Calculated properties

| Compound | Space group | Case | Theory | Remark | Formation energy with Fermi level in mid gap [eV] |
|---|---|---|---|---|---|
| TbSF | P4/nmm | Mg on Tb's site, in the growth that favours it most | r2SCAN with HSE06 band edges | further charges may be stable | 1.23 |
| alpha-GaPO4 | P3121 | S on O's site, site 6c at 0.13 0.73 0.8, in the growth that favours it most | r2SCAN with HSE06 band edges | - | 0.87 |